DFT results

2H-tungsten(IV) selenide (space group P6₃/mmc, no. 194); optB86b-vdW; magnetic moment per atom: 0.00 Bohr magnetons per atom
AlMgCaLiS₄ (space group Pc, no. 7); DFT-r2SCAN; static relative permittivity: 7.0